crystal & space group & system & theory & remark & result \\
\hline
bare rutile SnO2(110) & - & ordered monolayer of the carboxylic acid C13H10O2 (R-COOH → RCOO* + H*, R = biphenyl-4-yl, H* on a surface anion), 2.33 molecules per nm², 1 per cell & r2SCAN+rVV10 on rev-vdW-DF2 geometries & this kind of calculation missed its lab check; sensitive to the slab's thickness; such changes were mostly too negative & change in work function on coating (the step in the vacuum level, with no band bending) -2.04 eV \\
formation of Al(CH3CH(CH2)CH3)2* and acac* from (acac)Al(CH3CH(CH2)CH3)2* on RuAl(110) terminated by both Al and Ru atoms & - & acac: acetylacetonate & harmonic transition-state theory on RPBE//rev-vdW-DF2 & the barrier may be too low, as DFT didn't follow the whole path; DFT didn't follow the whole path & log10 of the backward rate constant in s⁻¹ (300 °C, per site at unit coverages) 5.7; log10 of the reaction probability per collision from the gas (300 °C) -20.8 \\
monoclinic HfO2 & P21/c & Sn on Hf's site next to W on Hf's site, charge 0, spin 1, about C1 symmetry, nucleus: Hf with 7 O at 2.05 to 2.24 Å, 3.56 Å from the atom with the most spin, mean of 2 alike & PBEsol on HSE06 geometries & - & net spin on the atom (in its Voronoi cell) 0.006 electrons \\
S replacing a dangling-bond N atom whose back-bonds go to two Al and one Ga, near an interface of SiO2 on polar Al0.25Ga0.75N & - & depth 1.0 Å in the Al0.25Ga0.75N, N-polar (000-1) face against SiO2, interface 2 & hybrid DFT (HSE06) & one site in one model & net spin moment (charge state 0) 0.00 μB; length of the S atom's shortest bond, to Ga (charge state 0) 2.216 Å; intrinsic atomic orbital (IAO) charge of the S atom (charge state 0) -0.25 e \\